{"formula": "amorphous In-Ga mixed oxide with a molar In-to-Ga ratio of 1:5", "case": "O atom (neighbours Ga at 1.86 Å (which has 4 O), Ga at 1.88 Å (4 O), Ga at 1.96 Å (3 O); 2.9 Å from the defect) at an O vacancy (charge 0; the missing O was bonded to 3 Ga; nearest metals Ga at 1.4 Å, Ga at 1.5 Å, Ga at 2.3 Å, Ga at 2.7 Å and Ga at 3.4 Å), 1 eV broadening applied, energy calibrant: measured ZnO peak", "xc": "r²SCAN with a full core hole", "remark": "such values missed their lab check; a learned potential made the glass; includes a lasting rearrangement of the glass", "O K-edge onset energy (σ = 0.25 Mb) [eV]": 533.06, "O K-edge XAS centroid (528–548 eV) [eV]": 538.62, "O K-edge XAS peak position (1st of 3 peaks) [eV]": 535.1, "E_peak (O K-edge XAS, 2nd of 3 peaks) [eV]": 537.4, "O K-edge absorption peak energy (3rd of 3 peaks) [eV]": 546.1}
{"formula": "dissociation of adsorbed CHCHCHCHCHCCHCH into adsorbed CHCHCCHCH and CHCHCH on Al/Cu-terminated η2-CuAl(001) (axis setting b < c < a)", "xc": "r²SCAN+rVV10//rev-vdW-DF2", "remark": "not checked against measurements", "ΔE_rxn (species adsorbed separately) [eV]": -0.41}